Simulation summary

Compound, Case, Functional, Remark, Result
diffusion of Co along the fcc Cu Σ5 (310)[001] symmetric tilt GB, -, PBEsol, the same calculation in r2SCAN missed its lab check, "[001] diffusion activation energy, migration plus any defect formation 0.83 eV; [1-30] diffusion activation energy, migration plus any defect formation 1.31 eV; activation energy in the easiest direction minus the bulk value -1.53 eV; activation enthalpy of s·δ·D_gb relative to volume diffusion, lowest-energy direction -1.54 eV"
H diffusion along the coincidence interface of Mo(110) with Ru(0001), "15:16 lattice match, 24.7° rotation, strains of 3% and 0.9% in Ru", RPBE, the same calculation in r2SCAN missed its lab check; an idealized interface, "[-111] diffusion activation energy, migration plus any defect formation 0.46 eV; [1-12] diffusion activation energy, migration plus any defect formation 0.46 eV; activation energy in the easiest direction minus the bulk value 0.30 eV; activation enthalpy of s·δ·D_gb relative to volume diffusion, lowest-energy direction -0.17 eV"
O diffusion along the Σ11 (113)[1-10] symmetric tilt grain boundary in fcc Au, -, r2SCAN, this method missed its lab check, "[1-10] diffusion activation energy, migration plus any defect formation 0.50 eV; [33-2] diffusion activation energy, migration plus any defect formation 0.62 eV; activation energy in the easiest direction minus the bulk value -0.07 eV; activation enthalpy of s·δ·D_gb relative to volume diffusion, lowest-energy direction -0.39 eV"
diffusion of Ti along the fcc Ir Σ5 (210)[001] symmetric tilt GB, -, r2SCAN, this method missed its lab check, "[001] diffusion activation energy, migration plus any defect formation 2.97 eV; [1-20] diffusion activation energy, migration plus any defect formation 3.16 eV; activation energy in the easiest direction minus the bulk value -1.46 eV; activation enthalpy of s·δ·D_gb relative to volume diffusion, lowest-energy direction -1.58 eV"
Ti diffusion along the (21-31) twin boundary in hcp Ru, -, PBEsol, the same calculation in r2SCAN missed its lab check; may depend on the cell's width, "[-12-1-3] diffusion activation energy, migration plus any defect formation 2.80 eV; activation energy including any defect formation (in the plane, perpendicular to [-12-1-3]) 3.05 eV; activation energy in the easiest direction minus the bulk value -2.52 eV; activation enthalpy of s·δ·D_gb relative to volume diffusion, lowest-energy direction -3.05 eV"
F diffusion along the Σ7 (321)[-111] symmetric tilt grain boundary in bcc Mo, -, RPBE, the same calculation in r2SCAN missed its lab check, "[-111] diffusion activation energy, migration plus any defect formation 0.41 eV; [1-45] diffusion activation energy, migration plus any defect formation 2.39 eV; activation energy in the easiest direction minus the bulk value -0.30 eV; activation enthalpy of s·δ·D_gb relative to volume diffusion, lowest-energy direction -2.70 eV"
F diffusion along the Σ11 (113)[1-10] symmetric tilt grain boundary in bcc W, -, r2SCAN, this method missed its lab check, "[1-10] diffusion activation energy, migration plus any defect formation 0.67 eV; [33-2] diffusion activation energy, migration plus any defect formation 3.55 eV; activation energy in the easiest direction minus the bulk value -0.28 eV; activation enthalpy of s·δ·D_gb relative to volume diffusion, lowest-energy direction -3.84 eV"
hydrogen diffusion along the CSL heterointerface of Mo(110) and Ta-terminated TaN(0001) in the WC structure, "near-coincidence 15:14 cell, rotated through 0.4°, TaN layer under 1.4% and -0.7% in-plane strain", r2SCAN, this method missed its lab check; an idealized interface, "[-111] diffusion activation energy, migration plus any defect formation 0.74 eV; [1-12] diffusion activation energy, migration plus any defect formation 0.71 eV; activation energy in the easiest direction minus the bulk value 0.54 eV; activation enthalpy of s·δ·D_gb relative to volume diffusion, lowest-energy direction -0.29 eV"
O diffusion along the coincidence interface of Ru(0001) with Ta-terminated WC-type TaN(0001), "near-coincidence 16:13 cell, rotated through 13.9°, TaN layer under 2.2% and 2.2% in-plane strain", r2SCAN, this method missed its lab check; an idealized interface, "[2-1-10] diffusion activation energy, migration plus any defect formation 2.16 eV; [01-10] diffusion activation energy, migration plus any defect formation 2.16 eV; activation energy in the easiest direction minus the bulk value 1.03 eV; activation enthalpy of s·δ·D_gb relative to volume diffusion, lowest-energy direction -2.87 eV"
silver diffusion along the CSL heterointerface of Cu(111) and N-terminated TaN(0001) in the WC structure, "near-coincidence 4:3 cell, rotated through 30°, TaN layer under -0.6% and -0.6% in-plane strain", PBEsol, the same calculation in r2SCAN missed its lab check; an idealized interface, "[-101] diffusion activation energy, migration plus any defect formation 1.36 eV; [1-21] diffusion activation energy, migration plus any defect formation 1.36 eV; activation energy in the easiest direction minus the bulk value -0.56 eV; activation enthalpy of s·δ·D_gb relative to volume diffusion, lowest-energy direction -0.62 eV"
nitrogen diffusion along the CSL heterointerface of Ir(111) and Ta-terminated TaN(0001) in the WC structure, "near-coincidence 16:13 cell, rotated through 13.9°, TaN layer under 2.7% and 2.7% in-plane strain", PBEsol, the same calculation in r2SCAN missed its lab check; an idealized interface, "[-101] diffusion activation energy, migration plus any defect formation 1.85 eV; [1-21] diffusion activation energy, migration plus any defect formation 1.85 eV; activation energy in the easiest direction minus the bulk value -0.25 eV; activation enthalpy of s·δ·D_gb relative to volume diffusion, lowest-energy direction -3.34 eV"
Mo diffusion along the coincidence interface of Ir(111) with O-terminated α-quartz SiO2(0001), "matched at 13:4 surface cells, rotated by 13.9°, SiO2 strained by -0.4% and -0.4%", RPBE, "the same calculation in r2SCAN missed its lab check; an idealized interface; metastable, as the host can rebuild around the defect", "[-101] diffusion activation energy, migration plus any defect formation 2.66 eV; [1-21] diffusion activation energy, migration plus any defect formation 2.66 eV; activation energy in the easiest direction minus the bulk value -1.71 eV; activation enthalpy of s·δ·D_gb relative to volume diffusion, lowest-energy direction -2.86 eV"
phosphorus diffusion along the coincidence-site-lattice interface between iridium (111) and nitrogen-terminated TiN(111), "near-coincidence 16:13 cell, rotated through 13.9°, TiN layer under 0.8% and 0.8% in-plane strain", r2SCAN, this method missed its lab check; an idealized interface, "[-101] diffusion activation energy, migration plus any defect formation 1.49 eV; [1-21] diffusion activation energy, migration plus any defect formation 1.49 eV; activation energy in the easiest direction minus the bulk value -0.64 eV; activation enthalpy of s·δ·D_gb relative to volume diffusion, lowest-energy direction -3.29 eV"
Si diffusion along the coincidence interface of Cu(111) with bcc Ta(110), "14:10 lattice match, 10.2° rotation, strains of 3.1% and -2.7% in Ta", RPBE, the same calculation in r2SCAN missed its lab check; an idealized interface; may depend on the cell's width, "[-101] diffusion activation energy, migration plus any defect formation 1.32 eV; [1-21] diffusion activation energy, migration plus any defect formation 1.32 eV; activation energy in the easiest direction minus the bulk value -0.24 eV; activation enthalpy of s·δ·D_gb relative to volume diffusion, lowest-energy direction -0.57 eV"
N diffusion along the coincidence interface of Ir(111) with two sheets of graphene, "13:16 surface unit cell match, twist angle 13.9°, graphene strain -0.5% and -0.5%", RPBE+D4, the same calculation in r2SCAN missed its lab check; an idealized interface, "[-101] diffusion activation energy, migration plus any defect formation 0.91 eV; [1-21] diffusion activation energy, migration plus any defect formation 0.91 eV; activation energy in the easiest direction minus the bulk value -1.20 eV; activation enthalpy of s·δ·D_gb relative to volume diffusion, lowest-energy direction -4.43 eV"
Zn diffusion along the coincidence interface of Cu(111) with O-terminated α-quartz SiO2(0001), "near-coincidence 4:1 cell, rotated through 0°, SiO2 layer under 2.8% and 2.8% in-plane strain", PBEsol, the same calculation in r2SCAN missed its lab check; an idealized interface; may depend on the cell's width, "[-101] diffusion activation energy, migration plus any defect formation 1.18 eV; [1-21] diffusion activation energy, migration plus any defect formation 1.18 eV; activation energy in the easiest direction minus the bulk value -0.83 eV; activation enthalpy of s·δ·D_gb relative to volume diffusion, lowest-energy direction -1.35 eV"
hydrogen diffusion in the Al lattice, -, r2SCAN, this method missed its lab check, "E_a (diffusion, incl. any defect formation) 0.21 eV"
Cl diffusion along the coherent interface of Ir(111) with Ru(0001), "1:1 lattice match, 0° rotation, strains of 0.5% and 0.5% in Ru", RPBE, the same calculation in r2SCAN missed its lab check; an idealized interface, "[-101] diffusion activation energy, migration plus any defect formation 3.33 eV; [1-21] diffusion activation energy, migration plus any defect formation 3.33 eV"
As diffusion in bulk Rh, -, r2SCAN, this method missed its lab check, "E_a (diffusion, incl. any defect formation) 2.74 eV"
O diffusion along the coincidence interface of Ir(111) with Si-terminated 3C-SiC(111), "near-coincidence 4:3 cell, rotated through 30°, SiC layer under 1.9% and 1.9% in-plane strain", PBEsol, the same calculation in r2SCAN missed its lab check; an idealized interface, "[-101] diffusion activation energy, migration plus any defect formation 1.69 eV; [1-21] diffusion activation energy, migration plus any defect formation 1.69 eV; activation energy in the easiest direction minus the bulk value -0.96 eV; activation enthalpy of s·δ·D_gb relative to volume diffusion, lowest-energy direction -3.53 eV"
O diffusion along the coincidence interface of Mo(110) with N-terminated wurtzite AlN(000-1), "near-coincidence 6:5 cell, rotated through 19.5°, AlN layer under 1.4% and -0.6% in-plane strain", PBEsol, the same calculation in r2SCAN missed its lab check; an idealized interface, "[-111] diffusion activation energy, migration plus any defect formation 2.12 eV; [1-12] diffusion activation energy, migration plus any defect formation 2.12 eV"
Al diffusion along the coincidence interface of Rh(111) with O-terminated α-quartz SiO2(0001), "near-coincidence 13:4 cell, rotated through 13.9°, SiO2 layer under -1.5% and -1.5% in-plane strain", PBEsol, "the same calculation in r2SCAN missed its lab check; an idealized interface; metastable, as the host can rebuild around the defect", "[-101] diffusion activation energy, migration plus any defect formation 2.39 eV; [1-21] diffusion activation energy, migration plus any defect formation 2.39 eV; activation energy in the easiest direction minus the bulk value -1.42 eV; activation enthalpy of s·δ·D_gb relative to volume diffusion, lowest-energy direction -3.89 eV"
tantalum diffusion along the coincidence-site-lattice interface between rhodium (111) and titanium-terminated TiN(111), "near-coincidence 16:13 cell, rotated through 13.9°, TiN layer under -0.4% and -0.4% in-plane strain", PBEsol, "the same calculation in r2SCAN missed its lab check; an idealized interface; metastable, as the host can rebuild around the defect", "[-101] diffusion activation energy, migration plus any defect formation 3.55 eV; [1-21] diffusion activation energy, migration plus any defect formation 3.55 eV; activation energy in the easiest direction minus the bulk value -0.51 eV; activation enthalpy of s·δ·D_gb relative to volume diffusion, lowest-energy direction -0.39 eV"
diffusion of N along the fcc Ag Σ5 (210)[001] symmetric tilt GB, -, PBEsol, the same calculation in r2SCAN missed its lab check, "[001] diffusion activation energy, migration plus any defect formation 0.27 eV; [1-20] diffusion activation energy, migration plus any defect formation 0.42 eV; activation energy in the easiest direction minus the bulk value -0.39 eV; activation enthalpy of s·δ·D_gb relative to volume diffusion, lowest-energy direction -0.94 eV"